[PBE0@PBE] SnGeSe2 [Pmc21], sheet, 3 layers (remark: doubtful): E_vac − E_VBM = 4.28 eV
[HSE03] InN6Sc5(100) [C2/m], 9.6 Å film: calculated bandgap energy = 1.38 eV
[PBEsol] AgCl6Cs2Y [Fm-3m], Zn_Ag defect, 1 in 4 (remark: doubtful): substitution energy = 0.66 eV
[WC] AlGaPSb [R3m] (remark: doubtful: it includes the strain energy of another functional's geometry): ΔEf = -0.20 eV atom⁻¹
[PBE] Ga5P4Sb [Imm2]: harmonic average of the effective mass of holes over crystal directions = 0.285 m₀, G_Hill = 45.29 GPa, Hill Young's modulus EH = 111.1 GPa
[MACE-MPA-0+D3(BJ) (machine-learned potential)] HfPtS4 [P2/m], sheet, 1 layer (remark: doubtful: the cell's symmetry or starting geometry may have kept it from a lower structure): cleaving energy = 0.55 J m⁻²
[BLYP] Br3ClIn4, sheet: calculated bandgap energy = 2.46 eV
[PBEsol] SnGe3 [C2/m]: atomic volume = 25.7 Å³/atom
[GFN1-xTB (tight binding)] GeSi15 [Cm]: calculated widest band gap in the vicinity of the Fermi level = 0.286 eV, calculated occupied-unoccupied gap = 0.286 eV
[PBE+D3(BJ)] wurtzite AlN [P6_3mc], neutral H_i defect, 36-atom cell, Al-rich (remark: doubtful: it includes the strain energy of another functional's geometry): energy of formation = 2.71 eV
[MS2] B2CLuNi2 [I4/mmm], N_B defect, 25% N (remark: doubtful: the average over energy may be far from the value at the Fermi level itself, and can even change the other way): electronic density of states near the Fermi level (within about 0.4 eV) = 0.405 states/eV per atom
[vdW-DF-cx] CdHgS4Zn2 [P3m1] (remark: doubtful: it includes the strain energy of another functional's geometry): ΔEf = -0.69 eV atom⁻¹